Simulation summary

According to r2SCAN meta-GGA, Bi2WO6 (Aea2) (-0.75% uniaxial strain along [010]) (remark: doubtful: two programs disagree under PBEsol) has a theoretical bandgap energy of 2.51 eV.
At the PBEsol+DMFT level, VAl (Cmmm, No. 65) shows a largest paramagnetic-state d-shell local moment at long times of 0.278 μ_B, an instantaneous d-shell moment (maximum over sites) of 1.881 μ_B and a quasiparticle mass enhancement of 1.325.